Computed values

Q: What does rSCAN give for BaLaAuSi3 (Amm2) (remark: doubtful: it includes the strain energy of another functional's geometry)?
A: The formation energy per atom is -0.65 eV/atom.

Task: estimate the rev-vdW-DF2 result for WMo3Te8 (P-6m2).
Answer: formation energy per atom -0.21 eV/atom

Q: What does PBE+U give for Eu10RuAu3 (P63/mmc)?
A: The formation energy per atom is -0.30 eV/atom.

Task: estimate the PET-OMat-S (machine-learned potential) result for Cu2PbZrS4 (Pm).
Answer: formation energy per atom -0.75 eV/atom

Q: What does PET-MAD-S 1.6 (machine-learned potential) give for LaAlSe3 (R-3c)?
A: The formation energy per atom is -1.57 eV/atom.

Q: What does AM05 give for Ge2Ga2Te5 (R3m) (remark: doubtful: it includes the strain energy of another functional's geometry)?
A: The formation energy per atom is -0.16 eV/atom.

Task: estimate the DFT-PBE result for corundum-type dititanium trioxide.
Answer: formation energy per atom -2.91 eV/atom
In the lab, it shows a formation enthalpy of -1520.9 kJ/mol, or -3.1526 eV/atom (β, 298 K).

Q: What does DFT-PBE give for NiCu (P-6m2)?
A: The formation energy per atom is 0.03 eV/atom.